First-principles data

| compound | case | theory | remark | result |
|---|---|---|---|---|
| reaction Ir(MeCp)(chd)* → Ir(chd)* + (MeCp)* on Ir(111) precovered with 5.6 NH per nm² | 1.61 nm² cell, chd: 1,3-cyclohexadiene | r2SCAN+rVV10//rev-vdW-DF2 | the same calculation in rev-vdW-DF2 missed its lab check on clean surfaces' barriers; the layer has a lower arrangement that the search missed; the search may have missed a lower arrangement of the layer; DFT didn't follow the whole path | activation barrier from the adsorbed reactant 1.99 eV; energy of the transition state relative to the gas-phase reactant 0.78 eV |
| bond scission of adsorbed CHCHCCH(O)CH₂CH₂CCH that gives CHCHCCH(O)CH₂CH₂CC* and H* on rhodium (100) | - | rev-vdW-DF2 | this method missed its lab check | activation barrier from the adsorbed reactant 0.70 eV |